r²SCAN+U run on Mn5H2F8 (I4_1md, #109), neutral Va_{H}, H-rich limit finished: formation energy E_f = 1.2 eV